Calculated properties

cobalt substituting for silicon at the Σ5 (210)[001] symmetric tilt grain boundary in fluorite NiSi$_2$, substituting on the most compressed Si site, one solute atom per 1.30 nm² by r²SCAN (remark: not checked against measurements) → impurity segregation energy with respect to a substitutional lattice site in bulk NiSi$_2$ (negative if bound) 0.36 eV